Calculated properties

1. H-passivated Si(100)-2×1 (one H on every dimer atom) after H-to-Br exchange at an areal density of 1.7 nm⁻², recoil ejection of Br from the surface, single trajectory, topmost Br bonded to 1 surface Si atom and given 4.947 eV of kinetic energy along the outward normal, 1.18 nm² supercell, T = 0 K: r2SCAN molecular dynamics rise in potential energy 16.19 fs into the simulation 0.75 eV, rise in potential energy 33.79 fs into the simulation 1.70 eV, rise in potential energy 53.59 fs into the simulation 2.62 eV, rise in potential energy 77.79 fs into the simulation 3.41 eV, rise in potential energy 110.79 fs into the simulation 3.79 eV
2. clean Cu(111), one impact of a neutral 25 eV Ne atom, θ_i = 0° from the normal, aim point 0.1 Å off the topmost Cu, impact parameter b = 0.10 Å (top Cu) and 1.36 Å (Cu, 2.1 Å deep), T_slab = 0 K, depth = 0 at the topmost host atom, positive downward: r2SCAN molecular dynamics (remark: the pseudopotentials make the closest collision's repulsion too low; one trajectory, not a mean) rise in potential energy 0.8 fs into the simulation -0.01 eV, rise in potential energy 5 fs into the simulation 0.02 eV, rise in potential energy 9.3 fs into the simulation 0.34 eV, rise in potential energy 13.6 fs into the simulation 3.91 eV, rise in potential energy 18.5 fs into the simulation 19.23 eV, rise in potential energy 23 fs into the simulation 4.40 eV
3. (0001)-oriented graphite, one impact of a neutral 14 eV Ar atom, incidence angle 60° from the surface normal, impact parameters 1.38 and 1.31 Å to two top-layer C atoms, slab at 0 K, depth measured from the topmost host atom, positive inward: r2SCAN molecular dynamics (remark: one trajectory, not a mean) rise in potential energy 43.9 fs into the simulation 2.67 eV, rise in potential energy 51.4 fs into the simulation 2.70 eV, rise in potential energy 70.5 fs into the simulation 2.71 eV, rise in potential energy 89.8 fs into the simulation 2.57 eV, rise in potential energy 118.5 fs into the simulation 2.58 eV, rise in potential energy 137.7 fs into the simulation 2.04 eV
4. clean W(100), one impact of a neutral 25 eV He atom, 0° off-normal, 0 K slab, initial line of flight 1.41 and 1.74 Å from two W atoms of the top layer, depth z positive into the slab from the outermost host atom: r2SCAN molecular dynamics (remark: one trajectory, not a mean) rise in potential energy 0.4 fs into the simulation 0.05 eV, rise in potential energy 2.3 fs into the simulation 0.19 eV, rise in potential energy 4.1 fs into the simulation 0.55 eV, rise in potential energy 6 fs into the simulation 1.46 eV, rise in potential energy 8 fs into the simulation 4.03 eV, rise in potential energy 10.1 fs into the simulation 6.89 eV
5. β-Si3N4(0001) with 6.0 F and 6.0 NH per nm², recoil ejection of SiF from the surface, individual trajectory after a 21.86 eV surface-normal kick toward the vacuum on SiF as a whole, linked to the slab by 3 Si–N bonds, its Si located 1.28 Å below the uppermost atom, 1.50 nm² cell at 0 K: r2SCAN molecular dynamics rise in potential energy 76.17 fs into the simulation 16.18 eV, rise in potential energy 119.61 fs into the simulation 15.74 eV
6. fluorinated monoclinic HfO2(-111), with 18.3 F per nm², one impact of a neutral 15 eV Ar atom, incident along the normal, aimed at a point 0.1 Å from the highest Hf atom, on a line that passes 0.54 Å from F 1.8 Å above the top and 0.10 Å from Hf at the top, slab at 0 K, depths below the host's highest atom, negative above it: r2SCAN molecular dynamics (remark: the total energy wasn't well conserved; one trajectory, not a mean) rise in potential energy 245.9 fs into the simulation 6.26 eV, rise in potential energy 287.9 fs into the simulation 5.21 eV
7. (101) face of low-cristobalite SiO2 carrying 4.9 F atoms per nm², recoil ejection of F from the surface, kick 25° from the outward normal at a random open azimuth to the F atom, which has 1 F-Si bond to the surface and is outermost, 1.63 nm² cell at 0 K, one trajectory after a recoil of 8.116 eV: r2SCAN molecular dynamics rise in potential energy 7.41 fs into the simulation 2.60 eV, rise in potential energy 15.56 fs into the simulation 4.76 eV, rise in potential energy 26.57 fs into the simulation 6.16 eV, rise in potential energy 43.82 fs into the simulation 6.81 eV, rise in potential energy 61.56 fs into the simulation 7.26 eV
8. clean Pt(111), one impact of a neutral 6.8 eV Xe atom, incidence angle 45° from the surface normal, impact parameters 0.92 and 1.05 Å to two top-layer Pt atoms, slab at 0 K, depth measured from the topmost host atom, positive inward: r2SCAN molecular dynamics (remark: one trajectory, not a mean) rise in potential energy 357.1 fs into the simulation 1.32 eV
9. bare p(2×2)-reconstructed Si0.5Ge0.5(100) surface with buckled dimers, one impact of a neutral 25 eV Ar atom, perpendicular impact on a slab at 0 K, lateral offsets of 0.68 Å from Ge lying 4.4 Å below the uppermost host atom and 1.25 Å from Si lying 5.8 Å below it, depth negative above that atom: r2SCAN molecular dynamics (remark: one trajectory, not a mean) rise in potential energy 38.1 fs into the simulation 5.80 eV, rise in potential energy 45.3 fs into the simulation 10.41 eV, rise in potential energy 54.7 fs into the simulation 17.54 eV, rise in potential energy 94 fs into the simulation 10.39 eV, rise in potential energy 215.2 fs into the simulation 13.66 eV, rise in potential energy 359.2 fs into the simulation 10.99 eV
10. clean TiN(100) surface after addition of 8.4 Cl/nm², recoil ejection of Cl from the surface, single trajectory, topmost Cl bonded to 1 surface Ti atom and given 3.678 eV of kinetic energy along the outward normal, 0.71 nm² supercell, T = 0 K: r2SCAN molecular dynamics rise in potential energy 13.73 fs into the simulation 0.98 eV, rise in potential energy 26.57 fs into the simulation 1.83 eV, rise in potential energy 46.21 fs into the simulation 2.63 eV, rise in potential energy 71.48 fs into the simulation 2.79 eV
11. clean Al(111), recoil ejection of Al from the surface, outward impulse perpendicular to the surface on the uppermost Al atom with 9 Al–Al bonds to the slab, recoil energy 4.55 eV, 0 K cell of area 0.83 nm², single simulation: r2SCAN molecular dynamics rise in potential energy 81.32 fs into the simulation 3.38 eV, rise in potential energy 102.86 fs into the simulation 3.82 eV